DFT results

When PbAs$_{2}$O$_{6}$ (P$\bar{3}$1m) is calculated with DFT (r2SCAN), the shear elastic modulus is 62 GPa and the Young's modulus of elasticity is 160 GPa. When HfRe$_{2}$ (P6$_{3}$/mmc) is calculated with DFT (r2SCAN), the shear elastic modulus is 81 GPa and the Young's modulus of elasticity is 222 GPa. When La$_{3}$Bi$_{5}$O$_{8}$I$_{4}$Br$_{4}$ (Cmm2) is calculated with r2SCAN+rVV10, the shear elastic modulus is 25 GPa and the Young's modulus of elasticity is 60 GPa. When Ba$_{2}$Sr$_{2}$Ca$_{2}$H$_{7}$Cl$_{4}$F (Pccm) is calculated with DFT (r2SCAN), the shear elastic modulus is 25 GPa and the Young's modulus of elasticity is 63 GPa. When LiNiVO$_{4}$ (P4$_{1}$22) is calculated with r2SCAN+rVV10, the shear elastic modulus is 76 GPa and the Young's modulus of elasticity is 192 GPa. We ran DFT (r2SCAN) on Ag3Pb2Ge3P6 (I-43m) and found that its shear elastic modulus is 34 GPa and its Young's modulus of elasticity is 87 GPa. When Gd7Cu16ZnO32 (P2) is calculated with DFT (r2SCAN), the shear elastic modulus is 58 GPa and the Young's modulus of elasticity is 155 GPa. When SrPd3O4 (Pm-3n) is calculated with DFT (r2SCAN), the shear elastic modulus is 71 GPa and the Young's modulus of elasticity is 186 GPa.